First-principles data

Compound & Space group & System & Functional & Remark & Result \\
\hline
Ag2PdO2 & Immm & -2% biaxial strain in the (010) plane & r2SCAN+rVV10 & - & strain-induced change in total energy 6.294 meV per atom; avg. in-plane stress (+ = tension) -3.788 GPa \\
Rh2CoPtAl4 & R-3m & +2% biaxial strain in the (0001) plane & HSE06 hybrid DFT & doubtful & strain-induced change in total energy 12.15 meV per atom; avg. in-plane stress (+ = tension) 7.188 GPa \\
tetragonal YSc2InN & P4/mmm & -1.5% biaxial strain parallel to (100) & MACE-MPA-0 (machine-learned potential) & - & strain-induced change in total energy 4.815 meV per atom; avg. in-plane stress (+ = tension) -2.746 GPa \\
chalcopyrite CuGaTe2 & - & +3% [100] uniaxial strain & DFT (PBEsol) & - & strain-induced change in total energy 3.537 meV per atom; uniaxial stress (+ tensile, − compressive) 1.469 GPa \\
monoclinic HfTi2N3 & C2/m & -1% biaxial strain parallel to (010) & PET-OMat-S (machine-learned potential) & - & strain-induced change in total energy 3.642 meV per atom; avg. in-plane stress (+ = tension) -5.712 GPa \\
FeCoPI & - & freestanding sheet, under an in-plane biaxial strain of +3% & r2SCAN meta-GGA & doubtful & strain-induced change in total energy 19.04 meV per atom; average in-plane stress (tensile positive) 2.774 N/m \\
FePd4Zn & P4/mmm & +3.6% shear strain between [110] and [001] & PET-OMat-S (machine-learned potential) & not the ground state & strain-induced change in total energy 4.726 meV per atom; tangential stress 2.902 GPa \\
orthorhombic BaNiO2 & Cmcm & +1.6% biaxial strain parallel to (100) & DFT (PBEsol) & doubtful: two programs disagree under PBEsol & strain-induced change in total energy 4.111 meV per atom \\